First-principles data

At the EAM (force field) level, the (001) surface plane of Pt2 Ta1 in No. 62 (12.8 Å thin film) shows a surface energy of 2.25 J/m².